Calculated properties

## TiAg3 [I4/mmm]
HSE06 results
computed bandgap: 0.00 eV

## Hf3TiRh4Si4 [Cc]
HSE12 results
computed bandgap: 0.00 eV

## C6H16I2N2Pd [C2/c], external pressure of 3 GPa
M05 results
computed bandgap: 3.51 eV

## C8H20Cl4Se2Sn [P21/c], external pressure of 1 GPa
HSE06+D3(BJ) results
computed bandgap: 3.70 eV

## GaAl3N2Sb2 [Pm]
LDA results
computed bandgap: 0.00 eV

## O (oxygen) [P42/mnm], external pressure of 2 GPa
SOGGA results
computed bandgap: 0.60 eV

## Ti2RuPt3Si4 [P-4m2], at 15 GPa
r²SCAN results
computed bandgap: 0.00 eV

## InGa4P4Sb [R3m]
LAK results
computed bandgap: 0.45 eV

## ordered BaSn0.75Ge2.25 [Cm], -0.8% [001] uniaxial strain
r²SCAN results
computed bandgap: 0.00 eV

## BiAlF6 [R-3]
DD-r²SCANH results
computed bandgap: 9.39 eV

## Ni2V2O7 (nickel pyrovanadate) [C2/c]
HSE12s results
remark: not the ground state
computed bandgap: 4.03 eV

## anti-La2O3-type magnesium nitride, (11-20) plane strained biaxially by -1.5%
r²SCANh results
computed bandgap: 3.09 eV
measured: unstrained Mg3N2 (anti-bixbyite, Ia-3): band gap = 2.8 eV

## Cu2SiSe3 [Cc], (100) plane strained biaxially by +4.5%
HSE06 results
computed bandgap: 1.08 eV

## CdGeTeO6 [P-31m]
mBEEF results
computed bandgap: 0.00 eV

## TaMnNi5Rh [Pmmm], -1.6% [010] uniaxial strain
LDA results
computed bandgap: 0.00 eV

## Ga3AlTeSe3 [P3m1], (0001) plane strained biaxially by +0.5%
rev-vdW-DF2 results
computed bandgap: 0.30 eV